DFT results

Al4 Cu1 Ge2 La1 (#166) by r2SCAN => volume 20 Å³ per atom